According to PET-OMat-S (machine-learned potential), Mo3CrN4 (space group P2/m, No. 10) has a volume of 9.6 Å³ per atom.